{"compound": "LaGeSbO₆", "space_group": "P312", "method": "a calculation of effective masses (r2SCAN on HSE06's structure, without spin-orbit coupling)", "mean hole mass [mₑ]": 3.50, "density-of-states mass of the electrons [mₑ]": 0.50, "electron mass in the lightest direction [mₑ]": 0.47, "electron mass in the heaviest direction [mₑ]": 0.60, "electrons' distance to the next band at their edge [eV]": 0.98, "density-of-states mass of the holes [mₑ]": 12.31}
{"compound": "BaAgSb", "space_group": "P6₃/mmc", "method": "r2SCAN+rVV10, averaged at 300 K", "mean hole mass [mₑ]": 0.162}
{"compound": "NaSnN", "space_group": "P63mc", "method": "r2SCAN, averaged at 300 K", "mean hole mass [mₑ]": 1.13}
{"compound": "LiScNiSn", "space_group": "F-43m", "method": "r2SCAN+rVV10, averaged at 300 K", "mean hole mass [mₑ]": 0.41}